First-principles data

Within r2SCAN, CsHfON (Pca2<sub>1</sub>, orthorhombic) is found to have a calculated minimum direct band gap with spin-orbit coupling of 3.70 eV. Within r2SCAN + spin-orbit coupling, CeZnSbN (P4/nmm) is found to have a bandgap (r2SCAN, SOC included) of 0.00 eV. CaHfBr<sub>6</sub> (P-31m, trigonal) was studied in r2SCAN+rVV10 shifted to the HSE06 gap, where its long-wavelength refractive index equals 1.89, its ε<sub>∞</sub> equals 3.56, its 589 nm refractive index equals 1.94, its double refraction at long wavelengths equals 0.058, its optical birefringence at 589 nm equals 0.064 and its Abbe value equals 21. Within r2SCAN, YAu<sub>6</sub>Ga (C2/m, monoclinic) is found to have an Y 4d PDOS at E<sub>F</sub> (states/eV/Y atom) of 0.51, an Au 5d PDOS at E<sub>F</sub> (states/eV/Au atom) of 0.073, a Ga 4s PDOS at E<sub>F</sub> (states/eV/Ga atom) of 0.081 and a Ga 4p PDOS at E<sub>F</sub> (states/eV/Ga atom) of 0.42. Within r2SCAN, Pd<sub>8</sub>Pt<sub>2</sub>Ga (C2/m, monoclinic) is found to have a Pd 4d PDOS at E<sub>F</sub> (states/eV/Pd atom) of 1.21, a Pt 5d PDOS at E<sub>F</sub> (states/eV/Pt atom) of 1.65, a Ga 4s PDOS at E<sub>F</sub> (states/eV/Ga atom) of 0.085 and a Ga 4p PDOS at E<sub>F</sub> (states/eV/Ga atom) of 0.15. NaPuI4 (C2/m) was studied in r2SCAN+rVV10, where its E<sub>f</sub> equals -1.4 eV/atom. Within r2SCAN, Sm2Mn3Sb4S12 (P-1) is found to have a largest local spin moment inside an atomic sphere, neglecting 4f moments of 4.24 Bohr magnetons. TaCu (P4/nmm, tetragonal) was studied in r2SCAN, where its C<sub>11</sub> equals 238 GPa, its C<sub>12</sub> equals 183 GPa, its C<sub>13</sub> equals 151 GPa, its C<sub>33</sub> equals 239 GPa, its C<sub>44</sub> equals 77.7 GPa and its C<sub>66</sub> equals 11.8 GPa. Within HSE06, CaAu<sub>2</sub>F<sub>8</sub> (Pnnm, orthorhombic) is found to have a calculated minimum direct energy gap of 4.74 eV, a calculated band gap with SOC of 4.55 eV and a calculated minimum direct band gap with spin-orbit coupling of 4.58 eV. Li2LaTa2O7 (I4/mmm) was studied in r2SCAN, where its La 5d PDOS at E<sub>F</sub> (states/eV/La atom) equals 0.072, its La 4f PDOS at E<sub>F</sub> (states/eV/La atom) equals 0.21, its Ta 5d PDOS at E<sub>F</sub> (states/eV/Ta atom) equals 0.41 and its O 2p PDOS at E<sub>F</sub> (states/eV/O atom) equals 0.023. TiNbIn (C2/m, monoclinic) was studied in r2SCAN, where its interband imaginary permittivity ε″ at 0.5 eV equals 78, its interband imaginary permittivity ε″ at 0.75 eV equals 50, its interband imaginary permittivity ε″ at 1 eV equals 34, its interband imaginary permittivity ε″ at 1.25 eV equals 29, its interband imaginary permittivity ε″ at 1.5 eV equals 24 and its interband imaginary permittivity ε″ at 2 eV equals 22. Within r2SCAN, Pd<sub>6</sub>InAl (P4/mmm, tetragonal) is found to have a lightness (L*) of 85, an a* of -3, a b* value of 5 and a C* (CIELAB color) of 6. Ti<sub>4</sub>AgC<sub>3</sub> (P6<sub>3</sub>/mmc, hexagonal) was studied in r2SCAN, where its bulk elastic modulus equals 168 GPa. KIrHCl<sub>6</sub> (P1, triclinic) was studied in r2SCAN+rVV10, where its largest on-site spin moment (sphere-integrated) equals 0.47 Bohr magnetons. Within r2SCAN, Co2MoAl (P4/mmm) is found to have a C<sub>11</sub> of 301 GPa, a C<sub>12</sub> of 45.8 GPa, a C<sub>13</sub> of 142 GPa, a C<sub>33</sub> of 295 GPa, a C<sub>44</sub> of 174 GPa and a C<sub>66</sub> of 115 GPa. BaBON (P21/c) was studied in r2SCAN, where its pressure coefficient of the band gap dE_g/dP equals 44.7 meV/GPa, its calculated V(dE_g/dV) equals -3.13 eV, its calculated slope of the minimum direct gap vs. ln(V/V<sub>0</sub>) equals -3.13 eV and its incompressibility K equals 70.0 GPa.